First-principles data

| crystal | space group | system | theory | calculated E_g [eV] |
|---|---|---|---|---|
| AlInNa2Se4 | I-4 | - | evGW0@PBEsol | 3.34 |
| VW3 | Cmmm | - | HSE06 | 0.00 |
| AlGa3AsP3 | Pmm2 | - | HSE06 | 2.11 |
| SnSi2 | I-4m2 | (001) plane strained biaxially by +1% | evGW0@r²SCAN | 0.68 |